First-principles data

We ran DFT (LDA) on Mg2Sn2Se3Te in Cm and found that its volume is 24.2 Å³/atom. When Ge5SSe2Te2 in Cm, monoclinic is calculated with DFT (PBEsol) (remark: without LO-TO splitting), the highest zone-center phonon frequency is 235 cm-1. When Nb2Mn in I4/mmm is calculated with r2SCAN+rVV10, the volume is 15.5 Å³/atom. We ran DFT (r2SCAN) on Nb4CN3 in Pm, monoclinic and found that its density of states within about 0.2 eV of the Fermi level is 0.411 states/eV per atom. When In2Ga5Sb7 in R3m, rhombohedral is calculated with PET-OMAD-S (machine-learned potential), the lowest optical phonon at the zone centre (negative if imaginary) is 21.87 cm⁻¹, the mean lattice thermal conductivity at 300 K is 8.929 W/(m K), the lattice thermal conductivity across the c axis at 300 K is 9.753 W/(m K), the lattice thermal conductivity along the c axis at 300 K is 7.281 W/(m K) and the mean lattice thermal conductivity at 300 K with a single isotope of each element is 9.021 W/(m K). We ran DFT (r2SCAN) on NaLi2SbBr6 in R-3, rhombohedral and found that its volume is 28.7 Å³/atom. We ran LC-ωPBE on Pb6CdTe7 in I4/mmm and found that its calculated band gap is 4.54 eV. We ran DFT (PBEsol) on TiCo2Ni in P4/mmm and found that its longitudinal speed of sound in a polycrystal is 6.581 km/s, its transverse speed of sound in a polycrystal is 3.603 km/s and its elastic Debye temperature is 534.9 K.